Al6C3N2 (R-3m), Bi substituting for Al (next to 3 C), 1 in 18
functional: rSCAN
remark: doubtful
calculated widest gap near the Fermi level: 1.002 eV

Al9Cu4Ni2 (P-3m1), neutral native nickel interstitial, 45-atom cell
functional: r2SCAN
largest shift of a host atom: 2.848 Å

CdCu2GeTe4 (I-42m), zinc substitutional on copper, 1 in 8
functional: r2SCAN
substitution energy: -0.14 eV

AlGaInSb3 (P2), cadmium substitutional on gallium, 1 in 4
functional: HSE06
calculated widest gap near the Fermi level: 0.649 eV
calculated gap between filled and empty levels: 0.000 eV

GaNi6Ta (P4/mmm), neutral vacancy on the tantalum sublattice, 32-atom cell
functional: PBEsol
density of states within about 0.4 eV of the Fermi level: 0.973 states/eV per atom
spin polarisation near the Fermi level: -6.93 %
net spin moment of the cell: 1.19 μB
largest spin moment on one atom: 0.074 μB

NiV(110) slab (P4/mmm), 7.0 Å film
functional: HSE06
work function: 4.31 eV

AgPt4La (F-43m), zinc substitutional on silver, 1 in 8
functional: r2SCAN+rVV10
density of states within about 0.4 eV of the Fermi level: 0.523 states/eV per atom

RuTaHf2 (P4/mmm)
functional: PBEsol
remark: without LO-TO splitting
highest zone-center phonon: 179 cm-1

Cu4AlGa2BS8 (C2)
functional: PET-OMAD-S (machine-learned potential)
volume: 17.0 Å³/atom

Ga3Mg (Pm-3m), neutral native gallium interstitial, 32-atom cell, Ga-rich
functional: LDA
remark: doubtful: it includes the strain energy of another functional's geometry
formation energy: 0.21 eV

Ir3Ta(0001) slab (R-3m), 4.5 Å film
functional: MS1
work function: 4.92 eV

Sr2Pd4GeBi3 (P-4m2), neutral vacancy on the palladium sublattice (site 2 of 3), 30-atom cell
functional: HSEsol
density of states within about 0.4 eV of the Fermi level: 0.432 states/eV per atom

Ca2Ag (I4/mmm), Mg substituting for Ag, 1 in 9
functional: PBEsol
density of states within about 0.4 eV of the Fermi level: 0.855 states/eV per atom

tausonite (strontium titanate), phosphorus substitutional on titanium, 1 in 8
functional: PBEsol
lattice constant a: 3.859 Å
mean distance from the doped site to its 6 nearest neighbours: 1.759 Å
change in volume per atom: -2.425 %

Sc3Cu2Zn3 (P-62m)
functional: r2SCAN+D3(BJ)-ATM
density of states within about 0.4 eV of the Fermi level: 0.728 states/eV per atom

HfSTe, sheet
functional: GAM
calculated gap between filled and empty levels: 0.000 eV